DFT results

- C on O's site near the interface of amorphous HfO2 on amorphous InGa3Zn2O8, 1.9 Å into the amorphous InGa3Zn2O8 from interface 1: HSE06 (remark: one site in one model; one charge is only metastable; the glass itself may hold the carrier; includes a wider rearrangement of the stack; this method missed its lab check) Fermi level above the amorphous InGa<sub>3</sub>Zn<sub>2</sub>O<sub>8</sub> VBM at which charge states +4 and +2 have equal formation energy 3.27 eV, Fermi level above the amorphous InGa<sub>3</sub>Zn<sub>2</sub>O<sub>8</sub> VBM at which charge states +2 and -2 have equal formation energy 3.75 eV, Fermi level above the amorphous InGa<sub>3</sub>Zn<sub>2</sub>O<sub>8</sub> VBM at which charge states -1 and -2 have equal formation energy 2.90 eV
- interstitial O near the interface of amorphous Al2O3 on amorphous InGa3Zn2O8, 6.9 Å into the amorphous InGa3Zn2O8 from interface 2, bonded to 2 O at charge +2, bonded to 1 Ga + 2 In at charge -2: HSE06 (remark: one site in one model; a metastable level; includes a wider rearrangement of the stack; the defect moves or rebonds away from this site; not converged with the cell's size; its depth differs with its charge; this method missed its lab check) Fermi level above the amorphous InGa<sub>3</sub>Zn<sub>2</sub>O<sub>8</sub> VBM at which charge states 0 and -1 have equal formation energy 1.98 eV, (0/-1) charge transition level below the CBM of amorphous InGa<sub>3</sub>Zn<sub>2</sub>O<sub>8</sub> 0.88 eV, Fermi level above the amorphous Al<sub>2</sub>O<sub>3</sub> VBM at which charge states 0 and -1 have equal formation energy 1.56 eV, (0/-1) charge transition level below the CBM of amorphous Al<sub>2</sub>O<sub>3</sub> 3.88 eV, Fermi level above the amorphous InGa<sub>3</sub>Zn<sub>2</sub>O<sub>8</sub> VBM at which charge states -1 and -2 have equal formation energy 1.34 eV, (-1/-2) charge transition level below the CBM of amorphous InGa<sub>3</sub>Zn<sub>2</sub>O<sub>8</sub> 1.52 eV